Calculated properties

When Co migration by the vacancy mechanism in NbAl3 in I4/mmm (on Al's site, paired with a vacancy of Al) is calculated with RPBE on r2SCAN geometries (remark: not checked against measurements), the solute–vacancy binding energy (positive = attractive) is -0.10 eV. When lithium diffusion via vacancies in molybdenum phosphide (MoP) in P$\bar{6}$m2 (substituting for Mo, as a complex with a vacant Mo site) is calculated with PBEsol on r2SCAN geometries (remark: not checked against measurements; a structure wasn't relaxed in its final electronic state), the solute–vacancy binding energy (positive = attractive) is 0.10 eV.